compound	space group	case	method	result
Au2In2BiSb	No. 160	-	r²SCAN	DOS near E_F (about ±0.2 eV) 0.366 states/eV per atom
PdNiGe	No. 129	+0.75% biaxial strain parallel to (110)	HSE06	DOS near E_F (about ±0.2 eV) 0.134 states/eV per atom; strain energy 1.549 meV/atom; mean in-plane stress (negative in compression) 2.446 GPa